DFT results

| compound | space group | case | method | remark | result |
|---|---|---|---|---|---|
| [TaF3(OH)2(H2O)](aq) | - | singlet octahedral complex | ωB97M-V/SMD//B3LYP-D4 with no outer waters | - | HOMO energy -11.774 eV; LUMO energy (may be a diffuse state) 0.682 eV; continuum solvation energy -121.5 kJ/mol; dipole moment 12.06 D |
| Ga2O3 in the amorphous phase | - | O atom (bonded to 3 Ga; 3.82 Å from the defect) at an O vacancy (charge 0; the missing O was bonded to 3 Ga; nearest metals Ga at 1.4 Å, Ga at 1.6 Å, Ga at 2.1 Å, Ga at 3.0 Å and Ga at 3.4 Å) | DFT (r2SCAN) | such values missed their lab check; a learned potential made the glass | quadrupole coupling C_Q of ¹⁷O 5.18 MHz; field-gradient asymmetry η 0.58 |
| interstitial carbon at the Σ3 (111)[1-10] symmetric tilt GB in RuAl (CsCl structure type) | - | Γ = 1/0.62 atoms/nm² | DFT-PBEsol | not checked against measurements; the fracture surfaces are metastable | Rice-Wang change in the work of separation per solute atom (negative if embrittling) (solute at its most stable site on either fracture surface) -2.19 eV |
| bare Ru(0001) | - | reaction AlH3(NMe3) → AlH2(NMe3)* + H* (AlH3(NMe3) = trihydrido(trimethylamine)aluminium) at a full inhibitor layer of aniline (bound by aniline → C6H6N* + ½ H2; 1.9 per nm²), less one molecule per cell,, 1.57 nm² cell, gas at 10 Pa | transition-state theory on r2SCAN+rVV10 | not checked against measurements; with estimated vibrations | Arrhenius activation energy of the reaction from the adsorbed state (250 °C) 0.16 eV; log10 of the prefactor of the reaction from the adsorbed state in s⁻¹ (250 °C) 13.1; log10 of the rate constant of the reaction from the adsorbed state in s⁻¹ (250 °C) 11.6; log10 of the reaction probability per collision (250 °C) 0.0 |
| single gas-phase pair of neutral Cs and Os atoms | - | lowest-lying state found, unrestricted orbitals | scalar-relativistic r2SCAN | - | expectation value of S² (0.9 Å apart) 0.75; expectation value of S² (1 Å apart) 0.75; expectation value of S² (1.1 Å apart) 0.75; expectation value of S² (1.2 Å apart) 0.75; expectation value of S² (1.3 Å apart) 0.75; expectation value of S² (1.4 Å apart) 0.76 |
| otherwise hydrogen-terminated Si(110) surface | - | reaction CH3* + H* → CH4(g) (recombinative desorption) at two top atoms that surface each other across a trough (Si-CH3 and Ge-H), lateral cell size 1.25 nm² | transition-state theory on r2SCAN+rVV10 | this method missed its lab check on barriers | log10 of the rate constant of crossing the barrier in s⁻¹ (from the start of the path, 400 °C) -5.8; log10 of the rate constant of crossing the barrier in s⁻¹ (from the start of the path, 600 °C) -1.5; log10 of the rate constant of crossing the barrier in s⁻¹ (from the start of the path, 800 °C) 1.3; log10 of the rate constant of crossing the barrier in s⁻¹ (from the start of the path, 1000 °C) 3.1 |
| gaseous AlMeCl | - | name: chloro(methyl)aluminium | ωB97X-D3(BJ) | - | Al-C distance 1.962 Å; Al-Cl distance 2.119 Å; C-Al-Cl angle 115 degrees |
| Pca2₁ HfO2 with 3.12% Mg on cation sites, compensated by vacancies on 1.56% of O sites | - | (111) film, εxx = εyy = 0%, single SQS cell (Hf31MgO63) | r2SCAN+rVV10 | - | density 10.282 g/cm³; effective polar phonon frequency 309 cm-1 |
| Au | Fm-3m, no. 225 | Au-site Se at the energy barrier top for 1/6[11-2] shear on (111) | DFT (r2SCAN) | - | Bader charge of Se (on the site nearest the fault plane) -0.12 e; distance from Se to its nearest atom (on the site nearest the fault plane) 2.736 Å; Bader charge of Se (far from the fault) -0.12 e; distance from Se to its nearest atom (far from the fault) 2.944 Å; relaxation volume (far from the fault) 3.9 Å³ |
| Sc/Nb co-doped tetragonal HfO2 (P42/nmc) with 6.25% Sc and 6.25% Nb on the cation sites | - | cell and ions relaxed to zero stress, single Hf28Sc2Nb2O64 SQS cell | r2SCAN+rVV10 | the tetragonal cell is distorted, and is tetragonal only on average; the cell is held, and may deform if free | mean Born effective charge of Sc 4.02 e; mean Born effective charge of Hf 5.28 e; mean Born effective charge of Nb 6.02 e; mean Born effective charge of O -2.62 e |
| bare Cu(111) | - | bis(ethylcyclopentadienyl)ruthenium adsorbed on a full inhibitor layer of 1-hexyne (bound by BuCCH → C6H9* + ½ H2; 6.1 per nm²), 1.48 nm² cell, gas at 10 Pa | transition-state theory on optB88-vdW//r2SCAN+rVV10 | not checked against measurements; with estimated vibrations | log10 of the equilibrium fractional coverage by the intact molecule, ignoring reactions (250 °C) -9.7 |
| amorphous Al2O3 with 7.2 OH per nm² | - | reaction Ti(NMe2)4 → TiC8H24N4(H)* (in which the surface's O-H bond parts, with what it took from the surface in brackets; Ti(NMe2)4 = tetrakis(dimethylamido)titanium), 1.11 nm² cell, gas at 10 Pa | transition-state theory on HSE06-D3(BJ)//r2SCAN+rVV10 | r2SCAN+rVV10 missed its lab check on sticking probabilities; no saddle was found; one patch of a glass that a learned potential made; the product can fall back, so it assumes a further step that takes 1 s; the slab has a lower form | log10 of the net rate per site in s⁻¹, ignoring competing reactions (150 °C) 4.1; log10 of the net rate per site in s⁻¹, ignoring competing reactions (250 °C) 0.5; log10 of the net rate per site in s⁻¹, ignoring competing reactions (350 °C) -2.6; log10 of the net rate per site in s⁻¹, ignoring competing reactions (450 °C) -4.7 |